We ran r2SCAN on YLuTa2O8 (space group C2) (+3% uniaxial strain along [010]) and found that its lattice constant a is 6.932 Å, its lattice constant b is 11.24 Å, its lattice constant c is 5.019 Å, its density is 8.463 g/cm³, its mean distance to the nearest neighbour is 1.960 Å and its shortest distance from Ta to its first shell of neighbours is 1.868 Å.

We ran PBE on CaMg2Sb2 (space group P-3m1) (+1% uniaxial strain along [11-20], other dimensions held) and found that its static permittivity is 17.9.

When monoclinic ordered PtIrSi$_{0.5}$Ge$_{1.5}$ (space group No. 6) is calculated with r2SCAN, the density is 13.51 g/cm³, the mean distance to the nearest neighbour is 2.449 Å, the lattice constant a is 5.517 Å, the lattice constant b is 3.653 Å, the lattice constant c is 6.222 Å and the β of the conventional cell is 90.48 °.

When tetragonal Tl$_{2}$Pb$_{2}$CrO$_{6}$ (space group No. 139) is calculated with PBE+rVV10L+U, the density of states within about 0.4 eV of the Fermi level is 0.416 states/eV per atom, the spin polarisation near the Fermi level is 33.92 % and the largest spin moment on one atom is 2.072 μB.